First-principles data

r2SCAN run on hexagonal CaYIr4 (P-6m2) finished: net spin moment = 0.00 μ_B/atom
PBE0 run on RbLuZnF6 (Pnma) finished: high-frequency relative permittivity = 2.06, min. optical phonon freq. (Γ point) = 29 cm^-1, top of the phonon spectrum at Γ with the LO–TO correction applied = 510 cm^-1
r2SCAN+rVV10 run on tetragonal MgTlSb (P4/nmm) finished: density ρ = 6.68 g/cm3, energy above the convex hull of competing phases = 16 meV/atom, cohesive energy per atom = 2.61 eV/atom
r2SCAN+U run on WO2 (P212121), temperature: 300, grain: 50 finished: κ_l,avg (300 K, isotopically pure, BTE, r²SCAN+U) = 20.80 W/mK, four-phonon contribution to the total scattering rate of heat-carrying phonons at 300 K (BTE, r2SCAN+U) = 1.2 %, phonon mean free path at 50% cumulative lattice thermal conductivity at 300 K (BTE, r2SCAN+U) = 157.0 nm